Simulation summary

trigonal LiCoSe2 (No. 164); r2SCAN meta-GGA; unsigned quadrupole coupling constant (QCC) of Co: 18.3 MHz; highest Co NQR frequency: 3.93 MHz; electric field gradient V_zz at Se: -5.20 ×10²¹ V/m²; (V_xx − V_yy)/V_zz at the Se site: 0.00
orthorhombic Pd5In2Ga (No. 55); r2SCAN meta-GGA; unsigned quadrupole coupling constant (QCC) of Ga: 25.1 MHz; highest Ga NQR frequency: 12.8 MHz
rhombohedral Sc4CoIr2Zn (No. 166); r2SCAN meta-GGA; unsigned quadrupole coupling constant (QCC) of Zn: 1.62 MHz; highest Zn NQR frequency: 0.487 MHz
orthorhombic Tl2PbCu(NO2)6 (No. 69); r2SCAN+U; unsigned quadrupole coupling constant (QCC) of Cu: 81.6 MHz; highest Cu NQR frequency: 41.0 MHz
trigonal LaAl(PO4)2 (No. 147); r2SCAN meta-GGA; unsigned quadrupole coupling constant (QCC) of Al: 1.14 MHz; highest Al NQR frequency: 0.343 MHz; electric field gradient V_zz at P: -0.77 ×10²¹ V/m²; (V_xx − V_yy)/V_zz at the P site: 0.00
tetragonal MgAl2S4 (No. 82); r2SCAN meta-GGA; unsigned quadrupole coupling constant (QCC) of S: 11.2 MHz; highest S NQR frequency: 6.12 MHz
rhombohedral CeEuN2 (No. 166); r2SCAN meta-GGA; unsigned quadrupole coupling constant (QCC) of N: 0.218 MHz; highest N NQR frequency: 0.163 MHz
monoclinic La3NiPd (No. 11); r2SCAN meta-GGA; unsigned quadrupole coupling constant (QCC) of Pd: 122 MHz; highest Pd NQR frequency: 36.7 MHz
Li2V(AsO4)(CO3) (P21/m); r2SCAN meta-GGA; unsigned quadrupole coupling constant (QCC) of As: 18.6 MHz; highest As NQR frequency: 10.2 MHz
monoclinic Sr2PtRuO6 (No. 12); r2SCAN meta-GGA; unsigned quadrupole coupling constant (QCC) of Ru: 104 MHz; highest Ru NQR frequency: 29.8 MHz
orthorhombic Y2NiPdAl4 (No. 38); r2SCAN meta-GGA; unsigned quadrupole coupling constant (QCC) of Pd: 61.0 MHz; highest Pd NQR frequency: 18.1 MHz
monoclinic ScPd2Au8 (No. 12); r2SCAN meta-GGA; unsigned quadrupole coupling constant (QCC) of Pd: 11.0 MHz; highest Pd NQR frequency: 3.26 MHz